DFT results

| crystal | system | theory | remark | log10 of the binding constant at 25 °C |
|---|---|---|---|---|
| the aqueous equilibrium [Fe(H2O)6]³⁺ + H2PO2⁻ ⇌ [Fe(H2PO2)(H2O)5]²⁺ + H2O | ligand, in any protonation state: hypophosphite | LC-ωPBE-D3(BJ)/SMD//B3LYP-D4 with no outer waters | the same calculation in ωB97M-V/SMD missed its lab check; the method's mean absolute error on like measurements is 8.8 log units | 14.3 |
| formation of [Al(C4H4O6)(H2O)4]⁺ from [Al(H2O)6]³⁺ and C4H4O6²⁻ in aqueous solution with release of 2 H2O | ligand, in any protonation state: L-tartrate | LC-ωPBE-D3(BJ)/SMD//B3LYP-D4 with no outer waters | the same calculation in ωB97M-V/SMD missed its lab check; the method's mean absolute error on like measurements is 8.8 log units | 20.3 |
| [Al(C6H4O2)(H2O)4]^+ + C6H4O2^2- = [Al(C6H4O2)2(H2O)2]^- + 2 H2O (aqueous) | ligand, in any protonation state: catecholate | PBE0-D3(BJ)/SMD//B3LYP-D4 with no outer waters | the same calculation in ωB97M-V/SMD missed its lab check; the method's mean absolute error on like measurements is 8.8 log units | 32.7 |
| formation of [Ru(C2H8N2)2(H2O)2]³⁺ from [Ru(C2H8N2)(H2O)4]³⁺ and C2H8N2 in aqueous solution with release of 2 H2O | ligand, in any protonation state: ethylenediamine | r²SCAN-D4/SMD//B3LYP-D4 with no outer waters | the same calculation in ωB97M-V/SMD missed its lab check; the method's mean absolute error on like measurements is 8.8 log units | 23.6 |
| aqueous complexation reaction [TiCl(H2O)5]³⁺ + Cl⁻ = [TiCl2(H2O)4]²⁺ + H2O | - | DLPNO-CCSD(T)/CBS//B3LYP-D4 plus ωB97M-V/SMD solvation with no outer waters | the same calculation in ωB97M-V/SMD missed its lab check; the method's mean absolute error on like measurements is 9.5 log units | 19.7 |
| the aqueous equilibrium [BiF(H2O)7]²⁺ + F⁻ ⇌ [BiF2(H2O)5]⁺ + 2 H2O | - | LC-ωPBE-D3(BJ)/SMD//B3LYP-D4 with no outer waters | the same calculation in ωB97M-V/SMD missed its lab check; the method's mean absolute error on like measurements is 8.8 log units | 19.7 |
| aqueous complexation reaction [In(H2O)6]³⁺ + NO3⁻ = [In(NO3)(H2O)5]²⁺ + H2O | ligand, in any protonation state: nitrate | ωB97M-V/C-PCM//B3LYP-D4 with no outer waters | the same calculation in ωB97M-V/SMD missed its lab check | 7.3 |
| the aqueous equilibrium [Au(H2O)2]⁺ + C2H8N2 ⇌ [Au(C2H9N2)(OH)]⁺ + H2O | ligand, in any protonation state: ethylenediamine | ωB97M-V/C-PCM//B3LYP-D4 with no outer waters | the same calculation in ωB97M-V/SMD missed its lab check | 17.6 |